Calculated properties

compound & symmetry & method & E$_{form}$ [eV per atom] \\
\hline
CuInGeS$_{4}$ & I-4 & PET-OMAD-S+D3(BJ) (machine-learned potential) & -0.5 \\